SnHfO<sub>3</sub> [R3m] was studied in r²SCAN, where its bulk elastic modulus equals 136 GPa.
MgZrIrIn [F-43m] ((001) plane strained biaxially by +3%) was studied in r2SCANh, where its volume equals 18 A^3/atom.
YTaO<sub>4</sub> [I4<sub>1</sub>/amd] was studied in r²SCAN, where its lowest optical-branch frequency at the BZ center (negative for an imaginary mode) equals 88.77 cm^-1, its Tr(κ<sub>L</sub>)/3 at 300 K equals 3.276 W/(m·K), its 300 K lattice thermal conductivity (LTC) transverse to the c axis equals 3.170 W/(m·K), its c-axis lattice thermal conductivity at 300 K equals 3.486 W/(m·K) and its direction-averaged lattice contribution to the thermal conductivity at 300 K with every element isotopically pure equals 3.277 W/(m·K).
Y<sub>2</sub>Sc<sub>3</sub>In<sub>2</sub>N<sub>7</sub> [R3m] was studied in r²SCAN (remark: without LO-TO splitting), where its highest-frequency Γ mode without LO–TO splitting equals 622 cm^-1.
ordered GaP<sub>0.8</sub>As<sub>0.2</sub> [I-4m2] (cell parameters taken from Al<sub>5</sub>P<sub>4</sub>As) was studied in r²SCAN, where its calculated bandgap energy equals 1.8 eV. In the lab, unstrained GaP0.8As0.2 (alloy, F-43m) shows a band gap of 2.06 eV (polycrystal, indirect, photovoltaic and luminescence).
Within PET-OMAD-S (machine-learned potential), ordered Cd<sub>0.2</sub>Zn<sub>0.8</sub>S<sub>0.6</sub>Te<sub>0.4</sub> [R3m] (+1.5% equibiaxial strain in (11-20), other strain components zero) is found to have a total energy per atom referenced to zero strain of 4.433 meV per atom and a ⟨σ<sub>∥</sub>⟩ (tension positive) of 1.939 GPa.
ordered Cd<sub>0.75</sub>Zn<sub>0.25</sub>S<sub>0.75</sub>Te<sub>0.25</sub> [Pm] ((010) plane strained biaxially by -0.5%) was studied in GGA-PBEsol, where its total energy per atom referenced to zero strain equals 0.336 meV per atom and its ⟨σ<sub>∥</sub>⟩ (tension positive) equals -0.423 GPa.
Within PET-OMat-S+D3(BJ) (machine-learned potential), ordered Hf<sub>0.5</sub>Ti<sub>0.5</sub>O<sub>2</sub> [I4<sub>1</sub>md] (remark: without LO-TO splitting) is found to have a highest-frequency Γ mode without LO–TO splitting of 800 cm^-1.
Hf<sub>3</sub>SnO<sub>8</sub> [P2] was studied in r²SCAN, where its calculated bandgap energy equals 4.4 eV.
K<sub>3</sub>TaO<sub>8</sub> [I-42m] was studied in GGA-PBEsol, where its calculated bandgap energy equals 3.2 eV.
Ruddlesden-Popper Rb<sub>3</sub>Cd<sub>2</sub>Cl<sub>7</sub> was studied in HSE, where its unit-cell parameter a equals 5.260 Å, its unit-cell edge length c equals 26.61 Å, its mass density equals 3.290 g/cm3 and its mean nearest-neighbor separation equals 2.805 Å.
ferroelectric LiNbO3 [R3c] (-0.5% biaxial strain in the (11-20) plane) was studied in DD-r2SCANH, where its calculated bandgap energy equals 5.8 eV. Measurements on LiNbO3 (R3c) find an optical gap of 3.9 eV (single crystal, 298 K, approximate, absorption edge near 320 nm, undoped, unreduced).
Within HSE, LaCoIn<sub>5</sub> [P4/mmm] is found to have a near-Fermi-level density of states (DOS, window half-width ≈ 0.2 eV) of 0.336 states/eV per atom.
KLuTe<sub>2</sub> [R-3m] was studied in HSE, where its calculated lowest direct bandgap equals 3.052 eV and its hole eff. mass (directional harmonic avg.) equals 0.305 m₀.
Within HSE, TlAlS<sub>2</sub> [I-4m2] (cell parameters taken from KAlS<sub>2</sub>) is found to have a calculated bandgap energy of 2.3 eV.
Within rVV10, CoBa<sub>2</sub>I<sub>6</sub> [C2/m] (remark: without LO-TO splitting) is found to have a highest-frequency Γ mode without LO–TO splitting of 207 cm^-1.
Ca2BiSb2 [Immm] was studied in MACE-MPA-0 (machine-learned potential) (remark: without LO-TO splitting), where its highest-frequency Γ mode without LO–TO splitting equals 154 cm^-1.
ScHfP2 [P4/mmm] was studied in BEEF-vdW, where its elastic constant C<sub>13</sub> equals 38.48 GPa, its elastic constant C<sub>33</sub> equals 293.2 GPa, its elastic constant C<sub>44</sub> equals 56.93 GPa, its direction-averaged Drude plasma frequency equals 5.407 eV, its ħω_p,ab equals 5.361 eV and its Drude plasma energy ħω_p along the c axis equals 5.496 eV.
Sc4NO3 [Pm-3m] was studied in GGA-PBEsol, where its bulk elastic modulus equals 202 GPa.
Within r2SCAN+D3(BJ), BiGaSeO6 [P312] is found to have a lowest optical-branch frequency at the BZ center (negative for an imaginary mode) of 99.98 cm^-1, a mean electronic dielectric constant ε<sub>∞</sub> of 4.986, a static refractive index n(0) averaged over directions of 2.233 and a birefringence Δn (n<sub>e</sub> − n<sub>o</sub>) of 0.039.
Within r²SCAN, In<sub>6</sub>P<sub>3</sub>As<sub>2</sub>Sb [P-4m2] is found to have an E<sub>f</sub> of -0.3 eV per atom.
Mo<sub>2</sub>Pb<sub>3</sub>Sb [Fmm2] was studied in GGA-PBEsol, where its bulk elastic modulus equals 114 GPa.
VPd<sub>2</sub>Ni [P4/mmm] was studied in r2SCAN+rVV10, where its calculated bandgap energy equals 0.0 eV.
SrCdH<sub>2</sub>O<sub>2</sub>F<sub>2</sub> [Pm] (cell parameters taken from CaCdH<sub>2</sub>O<sub>2</sub>F<sub>2</sub>) was studied in HSE, where its calculated lowest direct bandgap equals 5.206 eV.
SiSn [R-3m] (-1% uniaxial strain along [0001]) was studied in LAK, where its near-Fermi-level density of states (DOS, window half-width ≈ 0.2 eV) equals 0.140 states/eV per atom.
Within RPA@r2SCAN, Cu<sub>2</sub>SOH<sub>2</sub> [Pmn2<sub>1</sub>] (remark: doubtful: it includes the strain energy of another functional's geometry) is found to have an E<sub>f</sub> of -0.4 eV per atom.
Within PET-MAD-S 1.6 (machine-learned potential), SrMgPdGe<sub>2</sub> [I-4m2] is found to have a volume of 21 A^3/atom.
MgGeN<sub>2</sub> [I-42d] was studied in vdW-DF, where its E<sub>f</sub> equals -0.7 eV per atom.
Cd<sub>5</sub>ZnSSe<sub>5</sub> [R3] ((0001) plane strained biaxially by -1%) was studied in HSE (remark: without LO-TO splitting), where its highest-frequency Γ mode without LO–TO splitting equals 273 cm^-1.
InAsO4 [Cmcm] was studied in LDA, where its lowest optical-branch frequency at the BZ center (negative for an imaginary mode) equals 86.96 cm^-1.
Within r²SCAN, Ag<sub>2</sub>HgSnS<sub>3</sub>Se [Cm] (+2% uniaxial deformation along [010]) (remark: without LO-TO splitting) is found to have a highest-frequency Γ mode without LO–TO splitting of 326 cm^-1.
Mg<sub>3</sub>Cd<sub>3</sub>Se<sub>5</sub>Te [P3m1] (-2.4% axial strain along [0001] at fixed cross-section) was studied in r²SCAN (remark: without LO-TO splitting), where its highest-frequency Γ mode without LO–TO splitting equals 318 cm^-1.